Simulation summary

Task: estimate the TASK result for Se$_{2}$S in P1 (-1.2% biaxial strain in the (001) plane).
Answer: theoretical direct gap E$_{g}$,dir 2.319 eV